Calculated properties

Task: estimate the DFT-HSE06 result for tetragonal SRO (I4/mcm).
Answer: formation energy per atom -1.9 eV per atom

Q: What does DFT-r2SCAN give for trigonal In2Al2PAs3 (P3m1)?
A: The cell volume per atom is 25 A^3/atom.

Task: estimate the SevenNet-0 (machine-learned potential) result for Hf4GaSe8 (F-43m).
Answer: Voigt–Reuss–Hill shear modulus 10.59 GPa, polycrystalline Young's modulus (Hill) 28.83 GPa, elastic modulus C11 41.69 GPa, elastic modulus C12 30.94 GPa, elastic modulus C44 16.64 GPa and Poisson's ratio (Hill) 0.361

Task: estimate the DFT-HSE06 result for La2RhIn4Ge2 (I4/mmm).
Answer: formation energy per atom -0.7 eV per atom